Compound	Symmetry	System	Method	Remark	Substitution energy [eV]
GaLa2Te	Cmcm	Cd at the Ga position (Cd_{Ga}), 1/8 substitution	r2SCAN+SOC	doubtful: it includes the strain energy of another functional's geometry	0.8
Pd3Ta2	I4/mmm	Nb at the Ta position (Nb_{Ta}), 1/10 substitution	PBEsol	-	0.0